crystal & space group & method & formation energy [eV/atom] \\
\hline
Ta$_2$AgCo$_3$Ni$_2$ & Cmmm, orthorhombic & r²SCAN & 0.01 \\